We ran r²SCAN+rVV10 on a Fe-on-Rh substitution in Y2IrRh (P4/mmm) (1 of 8 replaced) and found that its density of states within about 0.4 eV of the Fermi energy is 0.438 states/eV per atom, its spin polarisation in the vicinity of the Fermi level is -4.92 %, its total magnetic moment per cell is 3.199 Bohr magnetons and its largest local magnetic moment (spin contribution) is 3.108 Bohr magnetons.
When a neutral Y antisite on the Ga site in Y2GaSi2 (P4/mbm) (30-atom simulation cell) is calculated with GGA-PBEsol, the density of states within about 0.4 eV of the Fermi energy is 0.417 states/eV per atom.